First-principles data

Q: What does PET-OMAD-S (machine-learned potential) give for C5 Si3 [Amm2]?
A: The energy of formation is 0.7 eV/atom.

Task: estimate the LAK result for Ir2 Li1 Y2 [Immm] (remark: doubtful: it includes the strain energy of another functional's geometry).
Answer: energy of formation -0.8 eV/atom

Task: estimate the MS2 result for C1 Ge4 Si3 [P3m1].
Answer: energy of formation 0.4 eV/atom

Q: What does LAK give for SrCaCdAsP [Cmc21] (remark: doubtful: it includes the strain energy of another functional's geometry)?
A: The energy of formation is -1.1 eV/atom.

Q: What does vdW-DF3-opt2 give for F2 H1 Tl1 [R3̄m]?
A: The energy of formation is -1.7 eV/atom.

Q: What does DFT-PBEsol give for BeAlSiP3 [Cc]?
A: The energy of formation is -0.4 eV/atom.

Task: estimate the DFT-r2SCAN result for Ir2 Mo1 Zr3 [Cmmm].
Answer: energy of formation -0.7 eV/atom

Q: What does DFT-PBEsol give for ordered Ge₀.₅Si₀.₅O₂ [Cmmm]?
A: The energy of formation is -2.3 eV/atom.